Computed values

the aqueous speciation reaction [Si(C₂H₄NO₂)₂(OH)₂] + H₂O = [Si(C₂H₄NO₂)₂(OH)₃]^- + H^+ (ligand, in any protonation state: glycinate) was studied in r2SCAN-D4/SMD//B3LYP-D4 with 12 explicit outer waters (remark: the same calculation in ωB97M-V/SMD missed its lab check; the method's mean absolute error on like measurements is 2.6 log units), where its acid dissociation exponent at 25 °C equals 11.9.
the dissociation equilibrium [Pb(NH₂OH)(H₂O)₅]²⁺ ⇄ H⁺ + [Pb(NH₂OH)(OH)(H₂O)₂]⁺ + 2 H₂O in aqueous medium (ligand, in any protonation state: hydroxylamine) was studied in ωB97M-V/SMD//B3LYP-D4 with 12 explicit outer waters (remark: this method missed its lab check; the method's mean absolute error on like measurements is 1.6 log units), where its acid dissociation exponent at 25 °C equals 8.4 and its standard Gibbs energy of reaction (Δ_rG°) at 25 °C equals 48.1 kJ mol⁻¹.
the aqueous equilibrium [WOF5]⁻ + H2O ⇌ [WOF5(OH)]²⁻ + H⁺ was studied in ωB97M-V/C-PCM//B3LYP-D4 with no outer waters and a literature proton hydration energy (remark: the same calculation in ωB97M-V/SMD missed its lab check), where its acid dissociation exponent at 25 °C equals 12.2.
the aqueous equilibrium [Si(C2H4NO2)(OH)3] + H2O ⇌ [Si(C2H4NO2)(OH)4]⁻ + H⁺ (ligand, in any protonation state: glycinate) was studied in r2SCAN-D4/SMD//B3LYP-D4 with no outer waters and a literature proton hydration energy (remark: the same calculation in ωB97M-V/SMD missed its lab check; the method's mean absolute error on like measurements is 4.0 log units), where its acid dissociation exponent at 25 °C equals 8.8.
Within ωB97M-V/C-PCM//B3LYP-D4 with no outer waters and a literature proton hydration energy, the acid dissociation [Ce(HO₂)₂(H₂O)₅]⁺ ⇌ [Ce(HO₂)₂(OH)(H₂O)₄] + H⁺ in water (ligand, in any protonation state: peroxide) (remark: the same calculation in ωB97M-V/SMD missed its lab check) is found to have an acid dissociation exponent at 25 °C of 12.5.
Within ωB97M-V/SMD//B3LYP-D4 with 12 explicit outer waters plus a DLPNO-CCSD(T) correction found without them, the dissociation of protonated C₆H₅NO₂ in water (C₆H₆NO₂⁺ ⇌ C₆H₅NO₂ + H⁺) (ligand, in any protonation state: picolinate) (remark: the method's mean absolute error on like measurements is 1.0 log units) is found to have an acid dissociation exponent at 25 °C of 1.1.
Within ωB97M-V/SMD//B3LYP-D4 with 12 explicit outer waters, the aqueous equilibrium [Sn(OH)(H2O)3]⁺ ⇌ [Sn(OH)2(H2O)] + H2O + H⁺ (remark: this method missed its lab check; the method's mean absolute error on like measurements is 1.6 log units) is found to have an acid dissociation exponent at 25 °C of 6.2 and a standard Gibbs energy of reaction (Δ_rG°) at 25 °C of 35.5 kJ mol⁻¹.
Within ωB97M-V/SMD//B3LYP-D4 with 12 explicit outer waters, the aqueous equilibrium HBr ⇌ Br⁻ + H⁺ (remark: the method's mean absolute error on like measurements is 1.1 log units; a species often fell apart among outer waters) is found to have an acid dissociation exponent at 25 °C of -12.6 and a standard Gibbs energy of reaction (Δ_rG°) at 25 °C of -71.7 kJ mol⁻¹.
the acid dissociation [Ni(C₆H₄O₂)(H₂O)₄] ⇌ [Ni(C₆H₄O₂)(OH)(H₂O)₃]⁻ + H⁺ in water (ligand, in any protonation state: catecholate) was studied in ωB97M-V/SMD//B3LYP-D4 with no outer waters and a literature proton hydration energy (remark: this method missed its lab check; the method's mean absolute error on like measurements is 4.1 log units; a structure keeps a stray imaginary mode), where its acid dissociation exponent at 25 °C equals 13.8 and its standard Gibbs energy of reaction (Δ_rG°) at 25 °C equals 78.7 kJ mol⁻¹.
Within ωB97M-V/SMD//B3LYP-D4 with no outer waters and a literature proton hydration energy, the deprotonation of aqueous [In(NH₂OH)(H₂O)₅]³⁺ to give [In(NH₂OH)(OH)(H₂O)₄]²⁺ and H⁺ (ligand, in any protonation state: hydroxylamine) (remark: this method missed its lab check; the method's mean absolute error on like measurements is 4.1 log units) is found to have an acid dissociation exponent at 25 °C of -2.7 and a standard Gibbs energy of reaction (Δ_rG°) at 25 °C of -15.3 kJ mol⁻¹.
the acid dissociation [NbO(C₂H₄NO₂)(OH)₂(H₂O)] ⇌ [NbO(C₂H₄NO₂)(OH)₃]⁻ + H⁺ in water (ligand, in any protonation state: glycinate) was studied in ωB97M-V/SMD//B3LYP-D4 with 12 explicit outer waters (remark: this method missed its lab check; the method's mean absolute error on like measurements is 1.6 log units), where its acid dissociation exponent at 25 °C equals 4.2 and its standard Gibbs energy of reaction (Δ_rG°) at 25 °C equals 24.2 kJ mol⁻¹.
the aqueous equilibrium [NbOF2(OH)2(H2O)]⁻ ⇌ [NbOF2(OH)3]²⁻ + H⁺ was studied in ωB97M-V/C-PCM//B3LYP-D4 with no outer waters and a literature proton hydration energy (remark: the same calculation in ωB97M-V/SMD missed its lab check), where its acid dissociation exponent at 25 °C equals 13.0.